DFT results

HfMgH4 (P4/mmm, tetragonal)
functional: r2SCAN
density: 6.69 g/cm³
energy above competing phases: 33 meV/atom
cohesive energy: 3.27 eV/atom
states at Fermi level: 0.16 per eV per atom

Ni4Ti2P3 (Amm2, orthorhombic)
functional: PBEsol
density: 6.69 g/cm³
states at Fermi level: 0.48 per eV per atom